At the HSE06 on r²SCAN+rVV10 geometries level, a T-phase (P42/nmc) Hf0.5Zr0.5O2 (100) film with 8 layers of metal ions and vacuum on both sides (indexed on a 3.6 × 3.6 × 5.2 Å cell, Hf and Zr in alternate planes, with 3 × (O replaced by NH) on each face per 37 Å² cell) (remark: not checked against measurements; the bare film is only metastable; it may have no barrier to the lower form; only metastable) shows an E_sub per O replaced by NH (referenced to the clean slab, NH3 consumed, H2O formed, negative if favored) of 0.818 eV.